First-principles data

AlNi in Pm-3m, no. 221, W randomly substituted for Al, 6.1 per 100 lattice sites, or 12% of the Al sites / GGA-PBEsol / density: 7.29 g/cm³ / volume change from the perfect crystal with as many sites (uncertain by 0.5 points or more): 2.4 %